Simulation summary

[r2SCAN+rVV10] layered hexagonal (held flat) Al0.75Sc0.25N with Y on 16.7% of the cation sites, clamped to the wurtzite phase's (0001) plane at +2% biaxial strain, one quasi-random Al28Sc12Y8N48 cell: mean Bader net atomic charge on aluminum = 2.50 e, mean Bader net atomic charge on yttrium = 1.95 e, mean Bader net atomic charge on scandium = 1.87 e, mean Bader net atomic charge on nitrogen = -2.25 e
[r2SCAN+rVV10] tetragonal polymorph of ZrO2 (P42/nmc) with 6.25% of its cation sites taken by Al and 6.25% by V, stress-free, one quasi-random Zr28Al2V2O64 cell (remark: the tetragonal cell is distorted, and is tetragonal only on average): mean Bader net atomic charge on aluminum = 2.59 e, mean Bader net atomic charge on zirconium = 2.69 e, mean Bader net atomic charge on vanadium = 2.31 e, mean Bader net atomic charge on oxygen = -1.33 e